When Ti4AgC3 (P63/mmc) is calculated with r2SCAN+rVV10, the density of states within about 0.4 eV of the Fermi level is 0.427 states/eV per atom.